Simulation summary

crystal, space group, system, theory, γ_surf [J/m^2]
LaPt2In, P63/mmc, "(10-13) surface, ending in half a plane of In over LaPt2", r2SCAN, 1.03